Computed values

Within HSE06 + spin-orbit coupling, free holes in cubic CdPo (space group F-43m) is found to have a (PF/τ)_max (300 K) of 3.8 ×10¹⁰ W/(m K² s), a (PF/τ)_max (600 K) of 11 ×10¹⁰ W/(m K² s) and a (PF/τ)_max (900 K) of 20 ×10¹⁰ W/(m K² s).

Within r2SCAN + spin-orbit coupling, free holes in rhombohedral Ba4Ta2WO12 (space group R3m) (remark: The holes are so heavy that they may hop rather than move in bands, which the calculation assumes) is found to have a (PF/τ)_max (300 K) of 19 ×10¹⁰ W/(m K² s), a (PF/τ)_max (600 K) of 24 ×10¹⁰ W/(m K² s) and a (PF/τ)_max (900 K) of 25 ×10¹⁰ W/(m K² s).

Within r2SCAN + spin-orbit coupling, free holes in triclinic TlC6OF5 (space group P-1) (remark: The holes are so heavy that they may hop rather than move in bands, which the calculation assumes) is found to have a (PF/τ)_max (300 K) of 3.8 ×10¹⁰ W/(m K² s), a (PF/τ)_max (600 K) of 3.8 ×10¹⁰ W/(m K² s) and a (PF/τ)_max (900 K) of 3.5 ×10¹⁰ W/(m K² s).

Within HSE06 + spin-orbit coupling, free carriers (electrons) in orthorhombic Hg2TeO3 (space group Pma2) is found to have a (PF/τ)_max (300 K) of 9.5 ×10¹⁰ W/(m K² s), a (PF/τ)_max (600 K) of 27 ×10¹⁰ W/(m K² s) and a (PF/τ)_max (900 K) of 49 ×10¹⁰ W/(m K² s).

Within r2SCAN + spin-orbit coupling, free carriers (electrons) in trigonal Ho2O2(CN2) (space group P-3m1) is found to have a (PF/τ)_max (300 K) of 5.2 ×10¹⁰ W/(m K² s), a (PF/τ)_max (600 K) of 17 ×10¹⁰ W/(m K² s) and a (PF/τ)_max (900 K) of 31 ×10¹⁰ W/(m K² s).

Within HSE06 + spin-orbit coupling, electrons in Cu2MgSnTe4 (space group I-42m) is found to have a (PF/τ)_max (300 K) of 5.4 ×10¹⁰ W/(m K² s), a (PF/τ)_max (600 K) of 15 ×10¹⁰ W/(m K² s) and a (PF/τ)_max (900 K) of 27 ×10¹⁰ W/(m K² s).

Free carriers (electrons) in monoclinic BaGaAlO4 (space group C2) was studied in r2SCAN + spin-orbit coupling, where its (PF/τ)_max (300 K) equals 2.7 ×10¹⁰ W/(m K² s), its (PF/τ)_max (600 K) equals 7.4 ×10¹⁰ W/(m K² s) and its (PF/τ)_max (900 K) equals 13 ×10¹⁰ W/(m K² s).

Within r2SCAN + spin-orbit coupling, free holes in monoclinic CsSbS2 (space group P2_1/c) is found to have a (PF/τ)_max (300 K) of 21 ×10¹⁰ W/(m K² s), a (PF/τ)_max (600 K) of 27 ×10¹⁰ W/(m K² s) and a (PF/τ)_max (900 K) of 28 ×10¹⁰ W/(m K² s).

Free carriers (electrons) in hexagonal CoAuS2 (space group P6_3/mmc) was studied in HSE06 + spin-orbit coupling, where its (PF/τ)_max (300 K) equals 37 ×10¹⁰ W/(m K² s), its (PF/τ)_max (600 K) equals 93 ×10¹⁰ W/(m K² s) and its (PF/τ)_max (900 K) equals 130 ×10¹⁰ W/(m K² s).

Within HSE06 + spin-orbit coupling, free holes in tetragonal Ba2TiSe2S2 (space group I4/mmm) is found to have a (PF/τ)_max (300 K) of 10 ×10¹⁰ W/(m K² s), a (PF/τ)_max (600 K) of 30 ×10¹⁰ W/(m K² s) and a (PF/τ)_max (900 K) of 46 ×10¹⁰ W/(m K² s).

Free holes in orthorhombic IrGeP (space group Pmn2_1) was studied in HSE06 + spin-orbit coupling, where its (PF/τ)_max (300 K) equals 26 ×10¹⁰ W/(m K² s), its (PF/τ)_max (600 K) equals 80 ×10¹⁰ W/(m K² s) and its (PF/τ)_max (900 K) equals 130 ×10¹⁰ W/(m K² s).

Within HSE06 + spin-orbit coupling, free carriers (electrons) in tetragonal CaAl2Te4 (space group P4/nbm) is found to have a (PF/τ)_max (300 K) of 3.8 ×10¹⁰ W/(m K² s), a (PF/τ)_max (600 K) of 12 ×10¹⁰ W/(m K² s) and a (PF/τ)_max (900 K) of 22 ×10¹⁰ W/(m K² s).

Electrons in C4H12N12Na2O6 (space group C2/m) was studied in HSE06 + spin-orbit coupling (remark: The electrons are so heavy that they may hop rather than move in bands, which the calculation assumes), where its (PF/τ)_max (300 K) equals 0.69 ×10¹⁰ W/(m K² s), its (PF/τ)_max (600 K) equals 0.36 ×10¹⁰ W/(m K² s) and its (PF/τ)_max (900 K) equals 0.25 ×10¹⁰ W/(m K² s).

Free carriers (electrons) in orthorhombic BaAgAuSe2 (space group Cmme) was studied in HSE06 + spin-orbit coupling, where its (PF/τ)_max (300 K, abs(S) ≥ 100 μV/K) equals 12 ×10¹⁰ W/(m K² s).

Within HSE06 + spin-orbit coupling, electrons in MoO2Br2 (space group Cc) is found to have a (PF/τ)_max (300 K) of 8.3 ×10¹⁰ W/(m K² s), a (PF/τ)_max (600 K) of 23 ×10¹⁰ W/(m K² s) and a (PF/τ)_max (900 K) of 42 ×10¹⁰ W/(m K² s).

Electrons in La3CuSiSe7 (space group P63) was studied in r2SCAN + spin-orbit coupling, where its (PF/τ)_max (300 K) equals 6.1 ×10¹⁰ W/(m K² s), its (PF/τ)_max (600 K) equals 11 ×10¹⁰ W/(m K² s) and its (PF/τ)_max (900 K) equals 14 ×10¹⁰ W/(m K² s).

Within r2SCAN + spin-orbit coupling, free carriers (electrons) in triclinic CaSi2O5 (space group P-1) is found to have a (PF/τ)_max (300 K) of 2.8 ×10¹⁰ W/(m K² s), a (PF/τ)_max (600 K) of 7.8 ×10¹⁰ W/(m K² s) and a (PF/τ)_max (900 K) of 14 ×10¹⁰ W/(m K² s).

Electrons in BaMg2Se3 (space group Immm) was studied in HSE06 + spin-orbit coupling, where its (PF/τ)_max (300 K) equals 2.7 ×10¹⁰ W/(m K² s), its (PF/τ)_max (600 K) equals 7.4 ×10¹⁰ W/(m K² s) and its (PF/τ)_max (900 K) equals 13 ×10¹⁰ W/(m K² s).

Within r2SCAN + spin-orbit coupling, electrons in YbMgGa4 (space group P-6m2) (remark: The undoped crystal's own electrons and holes change the coefficient by 10 μV/K or more up to 10²¹ per cm³ at 300 K, up to 10²¹ at 600 K and up to 10²¹ at 900 K, and the second set's often at heavier doping and lower temperature too. Those values hang on the overlap, and on giving electrons and holes the same relaxation time. r2SCAN can close a real gap. HSE06 gives these bands no gap) is found to have a (PF/τ)_max (300 K) of 16 ×10¹⁰ W/(m K² s), a (PF/τ)_max (600 K) of 50 ×10¹⁰ W/(m K² s) and a (PF/τ)_max (900 K) of 83 ×10¹⁰ W/(m K² s).

Within r2SCAN + spin-orbit coupling, free holes in hexagonal Na6WP4 (space group P6_3mc) (remark: The undoped crystal's own electrons and holes change the coefficient by 10 μV/K or more up to 10¹⁸ per cm³ at 900 K, and the second set's often at heavier doping and lower temperature too. Those values hang on the gap, and on giving electrons and holes the same relaxation time. r2SCAN usually makes a gap too narrow. HSE06 gives these bands a gap of 1.80 eV) is found to have a (PF/τ)_max (300 K) of 15 ×10¹⁰ W/(m K² s), a (PF/τ)_max (600 K) of 22 ×10¹⁰ W/(m K² s) and a (PF/τ)_max (900 K) of 28 ×10¹⁰ W/(m K² s).

Free carriers (electrons) in orthorhombic CaTi5O11 (space group Pnma) was studied in HSE06, where its (PF/τ)_max (300 K) equals 8.7 ×10¹⁰ W/(m K² s), its (PF/τ)_max (600 K) equals 18 ×10¹⁰ W/(m K² s) and its (PF/τ)_max (900 K) equals 22 ×10¹⁰ W/(m K² s).

Free holes in monoclinic BaMg3Sn2 (space group C2/m) was studied in r2SCAN + spin-orbit coupling (remark: The undoped crystal's own electrons and holes change the coefficient by 10 μV/K or more up to 10²¹ per cm³ at 300 K, up to 10²¹ at 600 K and up to 10²¹ at 900 K, and the second set's often at heavier doping and lower temperature too. Those values hang on the overlap, and on giving electrons and holes the same relaxation time. r2SCAN can close a real gap. HSE06 gives these bands no gap), where its (PF/τ)_max (300 K) equals 1.3 ×10¹⁰ W/(m K² s), its (PF/τ)_max (600 K) equals 4.5 ×10¹⁰ W/(m K² s) and its (PF/τ)_max (900 K) equals 6.9 ×10¹⁰ W/(m K² s).

Free holes in rhombohedral ordered Hg0.5Cd0.5Te0.5S0.5 (space group R3m) was studied in r2SCAN + spin-orbit coupling (remark: The undoped crystal's own electrons and holes change the coefficient by 10 μV/K or more up to 10¹⁹ per cm³ at 300 K, up to 10¹⁹ at 600 K and up to 10²⁰ at 900 K, and the second set's often at heavier doping and lower temperature too. Those values, of which some even have their sign reversed, hang on the gap, and on giving electrons and holes the same relaxation time. r2SCAN can close a real gap. HSE06 gives these bands a gap of 0.04 eV), where its (PF/τ)_max (300 K) equals 4.2 ×10¹⁰ W/(m K² s), its (PF/τ)_max (600 K) equals 8.6 ×10¹⁰ W/(m K² s) and its (PF/τ)_max (900 K) equals 15 ×10¹⁰ W/(m K² s).

Free carriers (electrons) in triclinic SrLaTa2O3N3 (space group P1) was studied in r2SCAN + spin-orbit coupling, where its (PF/τ)_max (300 K) equals 6.8 ×10¹⁰ W/(m K² s), its (PF/τ)_max (600 K) equals 21 ×10¹⁰ W/(m K² s) and its (PF/τ)_max (900 K) equals 37 ×10¹⁰ W/(m K² s).

Free carriers (electrons) in monoclinic Mg2HgSe3 (space group Cc) was studied in r2SCAN + spin-orbit coupling, where its (PF/τ)_max (300 K) equals 1.7 ×10¹⁰ W/(m K² s), its (PF/τ)_max (600 K) equals 4.6 ×10¹⁰ W/(m K² s) and its (PF/τ)_max (900 K) equals 8.2 ×10¹⁰ W/(m K² s).

Within HSE06 + spin-orbit coupling, free carriers (electrons) in triclinic CaSi2B2O8 (space group P-1) is found to have a (PF/τ)_max (300 K, abs(S) ≥ 100 μV/K) of 4.7 ×10¹⁰ W/(m K² s).

Within HSE06 + spin-orbit coupling, holes in NaSr3NbO6 (space group R-3c) is found to have a (PF/τ)_max (300 K) of 14 ×10¹⁰ W/(m K² s), a (PF/τ)_max (600 K) of 19 ×10¹⁰ W/(m K² s) and a (PF/τ)_max (900 K) of 20 ×10¹⁰ W/(m K² s).

Within HSE06 + spin-orbit coupling, free carriers (electrons) in monoclinic Sb4O5Br2 (space group P2_1/c) is found to have a (PF/τ)_max (300 K, abs(S) ≥ 100 μV/K) of 4.4 ×10¹⁰ W/(m K² s) and a (PF/τ)_max (600 K, abs(S) ≥ 100 μV/K) of 17 ×10¹⁰ W/(m K² s).

Within r2SCAN + spin-orbit coupling, holes in Li2UMo2O10 (space group P-1) (remark: The holes are so heavy that they may hop rather than move in bands, which the calculation assumes) is found to have a (PF/τ)_max (300 K) of 3.7 ×10¹⁰ W/(m K² s), a (PF/τ)_max (600 K) of 2.4 ×10¹⁰ W/(m K² s) and a (PF/τ)_max (900 K) of 1.8 ×10¹⁰ W/(m K² s).

Electrons in SrBiO3 (space group P21/c) was studied in r2SCAN + spin-orbit coupling (remark: The undoped crystal's own electrons and holes change the coefficient by 10 μV/K or more up to 10¹⁸ per cm³ at 600 K and up to 10¹⁹ at 900 K, and the second set's often at heavier doping and lower temperature too. Those values hang on the gap, and on giving electrons and holes the same relaxation time. r2SCAN usually makes a gap too narrow. HSE06 gives these bands a gap of 1.06 eV), where its (PF/τ)_max (300 K, abs(S) ≥ 100 μV/K) equals 3.2 ×10¹⁰ W/(m K² s) and its (PF/τ)_max (600 K, abs(S) ≥ 100 μV/K) equals 20 ×10¹⁰ W/(m K² s).

Free holes in orthorhombic YF3 (space group Cmcm) was studied in r2SCAN + spin-orbit coupling, where its (PF/τ)_max (300 K) equals 22 ×10¹⁰ W/(m K² s), its (PF/τ)_max (600 K) equals 26 ×10¹⁰ W/(m K² s) and its (PF/τ)_max (900 K) equals 26 ×10¹⁰ W/(m K² s).

Within HSE06 + spin-orbit coupling, free holes in luneburgite Mg3[BPO4(OH)3]2·6H2O (remark: The holes are so heavy that they may hop rather than move in bands, which the calculation assumes) is found to have a (PF/τ)_max (300 K) of 4.0 ×10¹⁰ W/(m K² s), a (PF/τ)_max (600 K) of 3.8 ×10¹⁰ W/(m K² s) and a (PF/τ)_max (900 K) of 3.8 ×10¹⁰ W/(m K² s).